Calculations on the V(N)–B(Al) complex in AlN (charge 0, Cs symmetry, atom: the defect's B, with 3 N as neighbours) with HSE06 at r2SCAN's lattice yield an Einstein wavenumber ν̃_E in the stiffest direction with the remaining atoms held fixed of 664 cm^-1.